Task: estimate the rev-vdW-DF2 result for the reaction RhCl3* + BH2* → RhCl2* + BH2Cl* on Rh(111).
Answer: Rh-Cl bond length in the transition state (breaking bond) 2.78 Å, Cl–B distance in the transition state, forming bond 2.42 Å, imaginary frequency of the transition state (magnitude, rigid slab) 131 cm^-1, q_ads(TS), net Bader charge -0.67 e and zero-point vibrational energy correction to the forward reaction barrier 0.00 eV

Task: estimate the rev-vdW-DF2 result for the reaction RhCl* + H* → Rh* + HCl* on Si-terminated MnP-type RhSi(011) (axes b < a < c).
Answer: Rh-Cl bond length in the transition state (breaking bond) 4.25 Å, Cl–H distance in the transition state, forming bond 1.32 Å, imaginary frequency of the transition state (magnitude, rigid slab) 46 cm^-1, q_ads(TS), net Bader charge -0.68 e and zero-point vibrational energy correction to the forward reaction barrier -0.04 eV